With PET-OMat-S (machine-learned potential), we obtain for Sc4Y3Te (Cmmm, No. 65) a lowest ω_opt(Γ) (< 0 if imaginary) of -79.78 cm-1.
With PBEsol0, we obtain for C20H17ClN2O4 (P1, No. 1) (pressurized to 2 GPa) a calculated electronic band gap of 4.84 eV.
Calculations on Hg3SSe2 (P3m1, No. 156) with GAM yield a calculated electronic band gap of 0.00 eV.
Calculations on SrPtSn3 (I4mm) (on the lattice of SrPtGe3) with LAK yield a density of states within about 0.2 eV of the Fermi energy of 0.251 states/eV per atom.